Calculated properties

NaCl-type BaTe by PBEsol => electron effective mass m* 0.35 mₑ
Al$_4$As$_3$P (P$\bar{4}$3m, cubic) by PBEsol => electron effective mass m* 0.30 mₑ